Crystal & Space group & Method & Bulk elastic modulus [GPa] \\
\hline
PtIrLa & P6̄m2 & DFT-PBEsol & 135 \\
Nb₂Sc₂O₇ & C2/m & PET-OMat-S (machine-learned potential) & 125 \\
V5MoNi2 & P-4m2 & DFT-r2SCAN & 222 \\
W₂InKO₈ & P3̄m1 & DFT-PBEsol & 32 \\
ordered HgS₀.₄Se₀.₄Te₀.₂ & I4̄m2 & Stillinger-Weber (force field) & 54 \\
InCsTe₂ & C2 & DFT-PBEsol & 10 \\
PdCu4Bi & F-43m & PET-OMAD-S (machine-learned potential) & 128 \\
ordered SrIrZn₁.₅Cd₀.₅ & Pm & DFT-PBEsol & 62 \\